HSE06 run on AlMoTi2 in P4_2/mmc finished: lowest zone-center optical phonon frequency (negative if imaginary) = -58.53 cm^-1